Simulation summary

[DFT (r2SCAN)] strontium dialuminate (SrAl4O7) [C2/c], Zr substitutional on Al (Zr_{Al}) (site 1 of 2), 1 in 8: substitution energy E_sub = 1.42 eV
[hybrid DFT (HSE06)] CaYSe2 [R-3m], P substituting for Se, 1 in 14: substitution energy E_sub = 0.18 eV